Calculated properties

| Formula | Symmetry | Functional | V/N [A^3/atom] |
|---|---|---|---|
| GeScSbS4 | R3m, No. 160 | DFT-LDA | 21 |